At the BLYP level, FeCoPd2 in Fm-3m shows a mean atomic volume of 14.7 Å³/atom.
At the GGA-PBEsol level, GaB3As2Sb2 in P3m1 shows a mean atomic volume of 17.9 Å³/atom.
At the PET-MAD-S 1.6 (machine-learned potential) level, Ga2AlN2P in P3m1 (-1.5% biaxial strain in the (0001) plane) shows a total energy per atom referenced to zero strain of 4.875 meV atom⁻¹ and a half-trace of the in-plane stress tensor (compression negative) of -3.933 GPa.
At the PBE+D3 level, MgZnPF in P-6m2 shows a me* of 0.28 m_e.
According to SevenNet-0 (machine-learned potential), MnFeCr4S8 in F-43m (remark: not the ground state; without LO-TO splitting) has a maximum zone-center phonon frequency (no LO-TO splitting) of 333 cm-1.
At the DFT-LDA level, Mn6IrNiN2 in P4/mmm (remark: without LO-TO splitting) shows a maximum zone-center phonon frequency (no LO-TO splitting) of 781 cm-1.
At the GGA-PBE level, a two-dimensional structure of SnSb2S2Te2 (+1% biaxial strain in its plane) shows a frequency of the lowest Γ-point optical mode (negative values denote imaginary frequencies) of 25.81 cm-1.
At the SevenNet-0 (machine-learned potential) level, alpha-gallium phosphate in P3_121 (+1.2% biaxial strain in the (0001) plane) shows a total energy per atom referenced to zero strain of 0.771 meV atom⁻¹ and a half-trace of the in-plane stress tensor (compression negative) of 0.739 GPa.